When Al5Sb3Se3 (No. 25) is calculated with PBEsol, the transverse wave speed cT in a polycrystalline solid is 2.159 km/s and the Debye temperature ΘD from the average sound velocity is 235.7 K.
We ran PBEsol on Hf2TaWSi2 (No. 115) and found that its volume is 16.9 Å^3/atom.
We ran r2SCAN on Ba2Rh2Si3Ge3 (No. 5) and found that its lowest optical phonon frequency at Γ (imaginary shown as negative) is 80.66 cm^-1.
We ran LDA on BiSbTe5 (No. 8) and found that its calculated band-gap energy is 0.24 eV.